{"formula": "F-doped Pd(111) (one substitutional dopant, site 4.5 Å below the surface)", "xc": "RPBE on rescaled rev-vdW-DF2 geometries", "remark": "the same calculation in rev-vdW-DF2 missed its lab check on pure metals", "reaction energy for substituting F for Pd, consuming HF(g) and yielding ½ H2(g) and Pd(s) [eV]": 2.88}
{"formula": "a-Ga-Zn-O (cation ratio Ga:Zn = 1:2)", "case": "Zn atom (bonded to 4 O at 1.89 to 2.24 Å), pristine structure from quench run 2", "xc": "r²SCAN", "remark": "such values missed their lab check; a learned potential made the glass", "nuclear quadrupole coupling constant C_Q of ⁶⁷Zn [MHz]": 32.3, "asymmetry η_Q of the quadrupole coupling tensor": 0.36}
{"formula": "alpha-Si3N4", "case": "Hf replacing Si, substitutional on Wyckoff letter c (multiplicity 6), nitrogen coordination number 4, mean neighbour distance 1.74 Å", "xc": "r²SCAN with HSE06 band edges", "remark": "such peaks were too low in GaN", "luminescence band maximum for radiative capture of a hole by the defect with charge -1 [eV]": 4.05}
{"formula": "the reaction CH3CH2CH3* → CH3CH2CH2* + H* on Si-terminated NiSi2(111)", "xc": "RPBE//rev-vdW-DF2", "remark": "not checked against measurements", "energy of reaction with all species adsorbed separately [eV]": -0.21}
{"formula": "wurtzite Al0.83Sc0.17N with 8.33% In on the cation sublattice", "case": "fully relaxed Al36Sc8In4N48 supercell, one special quasi-random structure", "xc": "HSE", "static dielectric constant perpendicular to c at fixed strain": 8.78, "static dielectric constant along c at fixed strain": 11.02}
{"formula": "Ti(0001) under 1.5% of biaxial compression", "xc": "GGA-PBEsol", "remark": "the program warned about an electronic state", "d-band centre of top-layer Ti with respect to E_F [eV]": 1.08}
{"formula": "bond-breaking step that turns adsorbed (CH3)3CNH2 into adsorbed CH3C(CH2)(CH3)NH2 plus hydrogen adatom on N/Ti-terminated TiN(100)", "xc": "rev-vdW-DF2", "remark": "not checked against measurements", "energy of reaction with all species adsorbed separately [eV]": 0.90}
{"formula": "(2×2)-O/Ru(0001) (0.25 ML, hcp hollow)", "case": "C atom (bonded to 2 H and 2 C; one of 2 alike) of intact adsorbed tricarbonyl(1,3-cyclohexadiene)ruthenium, at a coverage of 0.99/nm²", "xc": "RPBE ΔSCF on r²SCAN+rVV10 geometries", "remark": "its lab check passed, but had no case like this", "binding energy of the C 1s photoemission line (zero at the Fermi level, calibrated using one measured line) [eV]": 284.75}
{"formula": "Y in place of Hf paired with a vacancy of O at the 180° domain wall on (010) in polar orthorhombic (Pca21) HfO2", "case": "with the tetragonal pattern kept and the polar layers in register, charge +1, defect at (0, 0, 0) and (0.25, -0.25, 0.25) of the non-polar parent's cell, 3-fold O site, one defect per 53 Å² of wall, wall moving with oxygen staying in its cation tetrahedron", "xc": "r²SCAN+rVV10", "remark": "not checked against measurements; the wall slides freely from some places; uncorrected for its images' field, which can attract the wall", "ΔE_barrier for the DW to pass the defect, overall, easier direction [eV]": 0.763, "E_a for domain-wall motion past the defect (overall, hard direction) [eV]": 0.906}
{"formula": "unpassivated silicon (100) in the p(2×2) tilted-dimer structure", "case": "Cl atom (bonded to In) of intact adsorbed InCl3, at a coverage of 0.85/nm²", "xc": "r²SCAN ΔSCF on r²SCAN+rVV10 geometries", "remark": "not checked against measurements; partly dissociated, with a bond stretched by over 18%; at best metastable, as a reacted form is lower", "Cl 2p3/2 XPS shift due to initial-state effects, relative to In-bound Cl in InCl3 vapor [eV]": -1.15}
{"formula": "Ti2CN", "sg": "I41/amd", "case": "hydrogen trapped by the nitrogen vacancy, H coordinated by 6 Ti, vacancy formation energy included, H referenced to H2 gas and removed N to elemental N", "xc": "PBEsol on rescaled r²SCAN geometries", "remark": "not checked against measurements", "heat of solution without zero-point correction [eV]": 2.11, "solution energy with zero-point vibrational energy (ZPVE) evaluated at the r2SCAN level [eV]": 2.13}
{"formula": "inward H diffusion at W(110)", "case": "15.8 H/nm² (9/cell), weakest-bound adatom, surface → subsurface (≤ 2.15 Å deep), most stable site of each, rest on the surface", "xc": "BEEF-vdW on rescaled rev-vdW-DF2 geometries", "remark": "not checked against measurements; the saddle leads to a state with another adatom moved", "overall classical barrier height (ZPE excluded) [eV]": 1.31}
{"formula": "SiO on the Al-terminated (110) surface of Al3Ta", "xc": "r²SCAN+rVV10//rev-vdW-DF2", "remark": "the same calculation in rev-vdW-DF2 missed its lab check", "adsorption energy ΔE_ads (exothermic negative) [eV]": -2.51, "reaction energy to form it from the gases H2O, SiH4 and H2 [eV]": -0.76}
{"formula": "acid hydrolysis of the Si–N bond in the SiCN cluster model Si(CH3)(NH2)2-NHSiH3 by aqueous H3O⁺", "case": "plus 3 explicit H2O, etchant conc. 1 M, proceeding associatively", "xc": "ωB97M-V/SMD//B3LYP-D4", "remark": "this method missed its lab check", "electronic energy of the third intermediate (an adduct) with respect to the isolated reactants [kJ/mol]": -137.0, "electronic energy ΔE of transition state 4 (Si–N bond rupture) referenced to the free reactants [kJ/mol]": -117.0, "ΔE_elec of the product complex vs. separated reactants [kJ/mol]": -190.9}
{"formula": "zinc-blende InP", "sg": "F-43m", "case": "Si on In's site, charge +1, no free-carrier scattering, 1e20 defects/cm³", "xc": "r²SCAN + T-matrix and Boltzmann transport", "remark": "this method missed its lab check on dopants that give free carriers; the defect's scattering is probably a little low", "lattice contribution to thermal conductivity at 300 K including boundary scattering with L_b = 20 nm [W m-1 K-1]": 3.81, "lattice contribution to thermal conductivity at 300 K including boundary scattering with L_b = 100 nm [W m-1 K-1]": 8.51, "lattice contribution to thermal conductivity at 300 K including boundary scattering with L_b = 1000 nm [W m-1 K-1]": 18.1}
{"formula": "H12Si108 model of a-Si:H with 10% H", "case": "reaction Si-Si + H2 → Si-H + H-Si of one molecule with one Si-Si bond, at one representative 2.36 Å bond, attacked Si coordinated to 4 Si, leaving Si coordinated to 4 Si at 88°, 102° and 111° to that bond", "xc": "r²SCAN on r²SCAN+rVV10 geometries", "remark": "the same calculation in r2SCAN+rVV10 missed its lab check on reaction energies; a learned potential made the glass; other bonds change too; some cells of the glass have a lower form", "reaction energy relative to the gas-phase molecule and the pristine glass (negative = exothermic) [eV]": 1.06}